We ran r2SCAN+rVV10 on monoclinic (P21/c) ZrO2 with Pr on 6.25% of the cation sites and compensating vacancies on 1.56% of the O sites (stress-free, one quasi-random Zr30Pr2O63 cell) (remark: not checked against measurements) and found that its average ion-clamped dielectric constant ε$_∞$ is 4.86.